| compound | symmetry | system | functional | remark | result |
|---|---|---|---|---|---|
| PtPdAuBi | F4̄3m | point defect V_Au×, calculated in a cell of 32 atoms | TM | - | DOS near EF (about ±0.4 eV) 0.423 states/eV per atom |
| TiIrO₄ | Pmn2₁ | point defect V_O× (next to 2 Ir and 1 Ti), calculated in a cell of 48 atoms | HSE06 | doubtful: the average over energy may be far from the value at the Fermi level itself, and can even change the other way | DOS near EF (about ±0.4 eV) 0.219 states/eV per atom |
| Sr₃BiO₆ | R3̄ | point defect V_Sr×, calculated in a cell of 40 atoms | HSE06 | - | DOS near EF (about ±0.4 eV) 0.650 states/eV per atom |
| InB₃N₃P | Amm2 | - | r2SCAN+D3(BJ) | doubtful | DOS near EF (about ±0.4 eV) 0.189 states/eV per atom |
| Zn₃GaO₄ | I4̄2m | point defect Zn_Ga×, calculated in a cell of 32 atoms | LDA | - | DOS near EF (about ±0.4 eV) 0.088 states/eV per atom |
| ZrNbTa₂Si₂ | P4mm | - | r²SCAN | - | DOS near EF (about ±0.4 eV) 0.407 states/eV per atom |
| CoIn₆ | P4/mmm | point defect V_In× (site 3 of 3), calculated in a cell of 28 atoms | r2SCAN+rVV10 | - | DOS near EF (about ±0.4 eV) 0.523 states/eV per atom |
| HfPd₅Cu₂ | C2/m | point defect V_Pd× (next to 4 Cu, 2 Hf and 6 Pd), calculated in a cell of 32 atoms | optB88-vdW | - | DOS near EF (about ±0.4 eV) 0.294 states/eV per atom |
| BaIr | P6₃/mmc | - | HSE12 | - | DOS near EF (about ±0.4 eV) 0.887 states/eV per atom |
| nickel monosilicide | Pmmn | point defect Ga_Ni, 1 of 16 replaced | HSE06 | - | DOS near EF (about ±0.4 eV) 0.278 states/eV per atom |
| GaAlNAs | P222₁ | point defect V_Ga×, calculated in a cell of 32 atoms | HSE06 | - | DOS near EF (about ±0.4 eV) 0.135 states/eV per atom |
| ordered Zr₀.₂₅Ti₀.₇₅Au | P4mm | point defect Oᵢ×, calculated in a cell of 32 atoms | HSE06 | - | DOS near EF (about ±0.4 eV) 0.394 states/eV per atom |
| Ta₂Nb₄As₃P₃ | Cm | - | r2SCAN+SOC | - | DOS near EF (about ±0.4 eV) 0.226 states/eV per atom |
| ScSnGe₂ | Cmcm | - | PBEsol | - | DOS near EF (about ±0.4 eV) 0.506 states/eV per atom |
| TaVSi₂As₂ | P4mm | point defect Ta_As× (next to 4 As, 4 Ta and 1 V), calculated in a cell of 24 atoms | HSE06 | - | DOS near EF (about ±0.4 eV) 0.193 states/eV per atom |
| Eu₂Ca₄Sn₃Pb₅ | C2 | - | r²SCAN | - | DOS near EF (about ±0.4 eV) 0.815 states/eV per atom; DOS spin polarization near EF 48.81 %; highest spin moment of any atom 6.970 Bohr magnetons; mixing enthalpy with respect to Immm EuCa₂Sn₄ and Immm EuCa₂Pb₄ 3.420 meV per atom |
| Ba₂Pd₄AuGe₃ | P4̄m2 | - | optPBE-vdW | - | DOS near EF (about ±0.4 eV) 0.526 states/eV per atom |
| Zr3Pd2Zn7 | C2/m | neutral Zr vacancy (20-fold site), 36-atom cell | HISS | - | DOS near EF (about ±0.4 eV) 0.648 states/eV per atom |
| Ca₃Ir₄Si₄ | I4̄2m | point defect Cu_Ir, 1 of 12 replaced | HSE12 | - | DOS near EF (about ±0.4 eV) 0.275 states/eV per atom |
| Sc6Te2Se | C2/m | neutral Se interstitial, 27-atom cell | r²SCAN | - | DOS near EF (about ±0.4 eV) 0.721 states/eV per atom |
| Ta₄Co₃ | P6/mmm | point defect V_Ta× (15-fold site), calculated in a cell of 28 atoms | r2SCAN+rVV10 | - | DOS near EF (about ±0.4 eV) 0.943 states/eV per atom |
| TiSn₃S₆Te₂ | P3m1 | - | HSE06+D3(BJ) | doubtful | DOS near EF (about ±0.4 eV) 0.161 states/eV per atom |
| TaPd₂ | Immm | point defect Sn_Ta, 1 of 9 replaced | r²SCAN | - | DOS near EF (about ±0.4 eV) 0.539 states/eV per atom |
| WPt₆Ni | P4/mmm | point defect Ir_Pt (next to 8 Pt and 4 W), 1 of 24 replaced | HISS | - | DOS near EF (about ±0.4 eV) 0.418 states/eV per atom; DOS spin polarization near EF -17.25 %; total spin moment per cell 5.943 Bohr magnetons; highest spin moment of any atom 0.994 Bohr magnetons |
| Si₂CGe | Pmc2₁ | point defect V_Ge× (site 2 of 2), calculated in a cell of 32 atoms | r2SCAN+SOC | - | DOS near EF (about ±0.4 eV) 0.106 states/eV per atom |
| Y2Co2In | C2/c | - | LDA | - | DOS near EF (about ±0.4 eV) 0.959 states/eV per atom; DOS spin polarization near EF -6.13 %; highest spin moment of any atom 0.235 Bohr magnetons |
| Zr₃Ni₄Si₄ | Immm | - | HSE06 | - | DOS near EF (about ±0.4 eV) 0.266 states/eV per atom |
| AlB2-type scandium diboride | - | point defect Sr_Sc, 25% Sr doping | HISS | - | DOS near EF (about ±0.4 eV) 0.197 states/eV per atom |
| Sr₂YS₃ | P3̄m1 | point defect Xeᵢ×, calculated in a cell of 24 atoms | r²SCAN | - | DOS near EF (about ±0.4 eV) 0.242 states/eV per atom |
| VTa4NbC6 | P-3m1 | neutral V vacancy, 48-atom cell | PBEsol | - | DOS near EF (about ±0.4 eV) 0.343 states/eV per atom |
| A15 trivanadium silicide | - | - | SCAN | - | DOS near EF (about ±0.4 eV) 1.184 states/eV per atom |
| ZrCoZn | P31m | point defect Mn_Co (9-fold site), 1 of 9 replaced | PBEsol | - | DOS near EF (about ±0.4 eV) 0.889 states/eV per atom |